Q: What does r2SCAN+D3(BJ) give for Re₂S₂SeTe (space group P3m1)?
A: The ρ is 8.923 g/cm3, the average nearest-neighbor distance is 2.460 Å, the cell length a is 3.297 Å, the c is 12.72 Å and the mean separation ⟨d⟩ between rhenium and its 6 closest neighbors is 2.505 Å.

Q: What does DFT-r2SCAN give for CsAg₂I₂Br (space group Cmcm)?
A: The ρ is 4.741 g/cm3, the average nearest-neighbor distance is 2.987 Å, the cell length a is 11.41 Å, the lattice parameter b is 14.27 Å, the c is 5.869 Å and the mean separation ⟨d⟩ between iodine and its 2 closest neighbors is 2.796 Å.

Task: estimate the PET-OMat-S (machine-learned potential) result for CoPdNi₆Ge₄ (space group P4mm) (1/1 superlattice).
Answer: isotropic shear modulus μ (Hill approximation) 35.70 GPa, E_Hill 99.93 GPa, stiffness matrix element C11 191.9 GPa, stiffness matrix element C12 160.5 GPa, stiffness matrix element C13 126.0 GPa and stiffness matrix element C33 291.4 GPa

Q: What does DFT-PBEsol give for Au₃InBiSb (space group Cmme) (2/2 superlattice)?
A: The ΔH_f is -0.06 eV atom⁻¹.